Computed values

Q: What does rev-vdW-DF2 give for the reaction N2H4* → 2 NH2* on Mo(111) (remark: not checked against measurements)?
A: The ΔE_rxn (species adsorbed separately) is -2.86 eV.